First-principles data

## C2 Na1 O2 Ta1 Zr2 in R$\bar{3}$m
r²SCAN results
volumetric mass density: 7.55 g cm⁻³
signed distance to the hull of all other phases (positive above): -3 meV/atom
cohesive energy of the solid: 7.06 eV/atom
electronic density of states at the Fermi level N(E$_F$): 0.13 per eV per atom

## Ho2ScHfB8 in P6/mmm
r²SCAN results
volumetric mass density: 8.15 g cm⁻³
signed distance to the hull of all other phases (positive above): 5 meV/atom
electronic density of states at the Fermi level N(E$_F$): 0.25 per eV per atom

## Al3 Be2 Li3 Mg2 S10 in I$\bar{4}$2d
r²SCAN results
volumetric mass density: 2.13 g cm⁻³
signed distance to the hull of all other phases (positive above): 29 meV/atom
cohesive energy of the solid: 4.24 eV/atom

## C54 TiGe2 in Fddd
r²SCAN results
volumetric mass density: 6.76 g cm⁻³
signed distance to the hull of all other phases (positive above): 48 meV/atom
cohesive energy of the solid: 4.53 eV/atom
electronic density of states at the Fermi level N(E$_F$): 0.33 per eV per atom
observed: density = 6.69 g/cm³ (TiSi2 type, X-ray)

## N9 Zr7 in P$\bar{3}$1m
r²SCAN results
volumetric mass density: 5.88 g cm⁻³
signed distance to the hull of all other phases (positive above): 99 meV/atom
cohesive energy of the solid: 6.90 eV/atom
electronic density of states at the Fermi level N(E$_F$): 0.15 per eV per atom

## Ce6 In1 O12 in P$\bar{3}$m1
r²SCAN results
volumetric mass density: 6.91 g cm⁻³
signed distance to the hull of all other phases (positive above): 84 meV/atom
cohesive energy of the solid: 6.61 eV/atom
electronic density of states at the Fermi level N(E$_F$): 0.62 per eV per atom

## Sb1 Sm2 Sn1 in R$\bar{3}$m
r²SCAN results
volumetric mass density: 7.11 g cm⁻³
signed distance to the hull of all other phases (positive above): 119 meV/atom
electronic density of states at the Fermi level N(E$_F$): 0.56 per eV per atom

## B3 La3 N1 in P$\bar{1}$
r²SCAN results
volumetric mass density: 5.70 g cm⁻³
signed distance to the hull of all other phases (positive above): 43 meV/atom
cohesive energy of the solid: 5.76 eV/atom
electronic density of states at the Fermi level N(E$_F$): 0.32 per eV per atom